Computed values

Within LAK, the gold indium selenide AuInSe2 in R3m, #160 is found to have a computed energy band gap of 0.00 eV.
the barium zinc mercury arsenide Ba4Zn3HgAs4 in P1, #1 (constrained to the Ca4Zn3HgAs4 lattice) was studied in DFT (LDA), where its computed energy band gap equals 0.28 eV.
Within HISS, HgGaAsS in R3m, #160 is found to have a computed energy band gap of 1.27 eV.
CsRbOsO2F4 in Cm, #8 was studied in hybrid DFT (HSE06), where its computed energy band gap equals 3.18 eV.
the niobium aluminum antimonide Nb2AlSb3 in P-4m2, #115 was studied in HISS, where its computed energy band gap equals 0.00 eV.
Within HISS, MgCdSi2P4 in I-4, #82 ((001) in-plane biaxial strain of +1.2%) is found to have a computed energy band gap of 2.26 eV.
kesterite CZTSe was studied in r²SCAN+SOC (remark: doubtful: the gap is so narrow that the bands may be crossed or inverted), where its computed energy band gap equals 0.04 eV. In the lab, Cu2ZnSnSe4 (I-4) shows a band gap of 1.05 eV (single crystal, electrolyte electroreflectance).
Within DFT (LDA), Ba2NI in P63/mmc (at 0.5 GPa) is found to have a computed energy band gap of 1.13 eV.
Within HSE06+D3(BJ), Hf2SnS2Se4 in P3m1, #156 (under biaxial strain of +3% in the (0001) plane, other dimensions fixed) is found to have a computed energy band gap of 1.20 eV.
Te2Se in P63mc, #186 (+2% [1-100] uniaxial strain) was studied in DSH, where its computed energy band gap equals 0.61 eV.
Within HSE06+D3(BJ), SeS2 in C2 is found to have a computed energy band gap of 2.38 eV.
the lithium beryllium tin telluride Li2BeSnTe4 in I-4, #82 was studied in r²SCAN+SOC, where its computed energy band gap equals 1.11 eV.
Within DFT (r2SCAN), TaSnSi2CGe3 in Cm, #8 is found to have a computed energy band gap of 0.00 eV.
Al3BP3Sb in P3m1, #156 was studied in DFT (r2SCAN), where its computed energy band gap equals 0.00 eV.
Within hybrid DFT (HSE06), the strontium silver copper phosphide Sr3Ag2Cu2P4 in P-3m1, #164 is found to have a computed energy band gap of 0.00 eV.
Within WC, intermetallic TiHf in Pmma, #51 is found to have a computed energy band gap of 0.00 eV.